| Compound | Symmetry | Case | Functional | Remark | Average nearest-neighbor outward relaxation at the defect site [angstrom] | Largest displacement of a host atom [angstrom] |
|---|---|---|---|---|---|---|
| Ir₃HfB₄ | P6₃/m | neutral antisite B on the Ir sublattice (BIr), supercell of 32 atoms | r²SCAN | - | -0.098 | 0.314 |
| ordered BiSbS₀.₅Te₂.₅ | - | neutral vacancy on the Bi sublattice (VBi) (next to 2 S and 4 Te) in a sheet, supercell of 20 atoms | r²SCAN | doubtful: the cell, or its vacuum, may be too small for this result | 0.197 | 0.977 |
| Au8Ge | I4/mmm | neutral Ge-on-Au antisite (next to 11 Au and 1 Ge), 27-atom cell | r²SCAN | - | -0.007 | 0.182 |
| AuSrAs | P6₃/mmc | neutral vacancy on the Sr sublattice (VSr), supercell of 24 atoms | r²SCAN | - | -0.019 | 0.057 |
| RhSc₄Mg₃ | P4/mmm | neutral vacancy on the Sc sublattice (VSc) (13-fold site), supercell of 32 atoms | r²SCAN | - | -0.074 | 0.958 |
| Mg2In3 | R-3m | neutral In vacancy (next to 9 In and 3 Mg), 35-atom cell | r²SCAN | - | -0.080 | 0.158 |
| PdKCsH₂ | I4mm | neutral antisite K on the Cs sublattice (KCs), supercell of 25 atoms | HSE06 | - | -0.194 | 0.226 |
| SnPd₄BaP₂ | P4/mmm | neutral antisite P on the Sn sublattice (PSn), supercell of 32 atoms | r²SCAN | - | -0.232 | 0.254 |
| Al₂VCl₈ | C2/c | neutral antisite vanadium on the Al sublattice, supercell of 44 atoms | r2SCAN+D3(BJ) | - | 0.086 | 0.151 |
| Nb2W2S7Te | P3m1 | neutral Te-on-S antisite (site 1 of 7), 36-atom cell | r2SCAN+D3(BJ) | - | 0.134 | 0.175 |
| SnPb₄Se₄Te | Cm | neutral antisite Sn on the Se sublattice (SnSe) (site 2 of 4), supercell of 30 atoms | r²SCAN | - | 0.000 | 0.091 |
| Mn3Al2B2 | Cmmm | neutral Al-on-Mn antisite (6-fold site), 35-atom cell | PBEsol | - | 0.046 | 0.085 |
| AuScOSe | P2₁ | neutral vacancy on the O sublattice (VO) (site 1 of 2), supercell of 32 atoms | r²SCAN | - | 0.051 | 0.246 |
| SnCd₄S₄Se | Cm | neutral vacancy on the S sublattice (VS) (site 3 of 4), supercell of 30 atoms | PBEsol | - | 0.072 | 0.142 |
| Pb₂Pd₃Te₂ | Pmmn | neutral vacancy on the Pd sublattice (VPd) (10-fold site), supercell of 28 atoms | r²SCAN | - | -0.081 | 0.294 |
| Au3SnSb2 | I4/mmm | neutral Au vacancy (next to 5 Sb and 1 Sn), 30-atom cell | r²SCAN | - | 0.208 | 0.245 |